amorphous InGaZnO4, O atom (bonded to 1 In and 2 Ga at 1.89 to 2.08 Å), defect-free, quenched sample 2 / r²SCAN (remark: such values missed their lab check; a learned potential made the glass) / nuclear quadrupole coupling constant C_Q of ¹⁷O: 5.17 MHz / quadrupolar asymmetry: 0.33